Computed values

YPd6Al (P4/mmm, #123), point defect V_Y^×, supercell size: 32 atoms
functional: r²SCAN
mean outward NN displacement Δr around the defect: -0.054 Å
maximum atomic displacement in the host lattice: 0.113 Å

Sr3BiS4 (I4/mmm, #139), point defect V_S^× (next to 1 Bi and 5 Sr), 32-atom cell, chemical potentials of the pure elements
functional: r²SCAN
remark: doubtful
ΔEf: 2.59 eV

Ti2Bi (I4/mmm, #139), point defect Sn_Bi, on 1 of 10 sublattice sites
functional: r²SCAN
energy of substitution: -0.29 eV

Mg3Y3PtPd2 (P31m), Sn substituting for Mg, 1 in 9
functional: GGA-PBEsol
energy of substitution: -0.89 eV

HfFeGe (P4/nmm, #129), (001) surface plane, 12.4 Å thin film
functional: GGA-PBEsol
WF: 3.53 eV

Sc3TiN4 (Cmmm, #65), point defect V_Sc^× (site 2 of 2), 32-atom cell, chemical potentials of the pure elements
functional: r²SCAN
ΔEf: 5.82 eV

Ba3Cr2S6 (R-3c, #167), point defect La_Ba, on 1 of 12 sublattice sites
functional: HSE
remark: not the ground state; doubtful: it includes the strain energy of another functional's geometry
energy of substitution: -0.96 eV

PrNiGe2 (Cmcm, #63), (001) surface plane, 4.2 Å thin film
functional: optPBE-vdW
WF: 4.09 eV